First-principles data

r2SCAN+rVV10 predicts that C14H17BrCl2N2S (space group P-1) has an E(VB) − E(VB−1) of 0.00 eV.

r2SCAN+rVV10 predicts that Cs<sub>3</sub>OAt (space group #194) has an E(VB) − E(VB−1) of 0.00 eV.